Calculated properties

At the r²SCAN+rVV10 level, one Li atom on free-standing monolayer 1H-MoS2 with O substituting both S atoms of one column (at the highest point of the minimum-energy path through the sheet) shows a distance from the sheet's mid-plane of 0.00 Å, a Bader charge of Li of 0.81 e, a shortest Li-O distance of 2.04 Å, a shortest Li-Mo distance of 2.09 Å, a shortest Li-S distance of 2.35 Å and a deformation energy of the sheet of 3.42 eV.